Simulation summary

r2SCAN meta-GGA gives PtCuSi (Pnma) a reflectance (λ = 450 nm) of 49 %, a reflectance (λ = 550 nm) of 49 %, a reflectance (λ = 633 nm) of 52 % and a reflectance (λ = 650 nm) of 53 %.
r2SCAN meta-GGA gives AgAu7In2Sn2 (I4/mmm) a reflectance (λ = 450 nm) of 74 %, a reflectance (λ = 550 nm) of 82 %, a reflectance (λ = 633 nm) of 83 % and a reflectance (λ = 650 nm) of 83 %.
r2SCAN meta-GGA gives Sr2Mg6Zn3 (P-62m) a reflectance (λ = 450 nm) of 63 %, a reflectance (λ = 550 nm) of 71 %, a reflectance (λ = 633 nm) of 83 % and a reflectance (λ = 650 nm) of 84 %.
r2SCAN meta-GGA gives LaSc2Ag2In2 (R-3m) a reflectance (λ = 450 nm) of 47 %, a reflectance (λ = 550 nm) of 51 %, a reflectance (λ = 633 nm) of 51 % and a reflectance (λ = 650 nm) of 51 %.
r²SCAN+rVV10 predicts that BaCaAu4Bi2 (R-3m) has a reflectance (λ = 450 nm) of 45 %, a reflectance (λ = 550 nm) of 57 %, a reflectance (λ = 633 nm) of 64 % and a reflectance (λ = 650 nm) of 64 %.
r2SCAN meta-GGA gives ScZrAl2 (Cmmm) a reflectance (λ = 450 nm) of 47 %, a reflectance (λ = 550 nm) of 51 %, a reflectance (λ = 633 nm) of 54 % and a reflectance (λ = 650 nm) of 54 %.
r2SCAN meta-GGA gives ScAg4 (I4/m) a reflectance (λ = 450 nm) of 49 %, a reflectance (λ = 550 nm) of 57 %, a reflectance (λ = 633 nm) of 59 % and a reflectance (λ = 650 nm) of 60 %.
r2SCAN meta-GGA gives Ta8Mo (I4/mmm) a reflectance (λ = 450 nm) of 46 %, a reflectance (λ = 550 nm) of 43 %, a reflectance (λ = 633 nm) of 47 % and a reflectance (λ = 650 nm) of 50 %.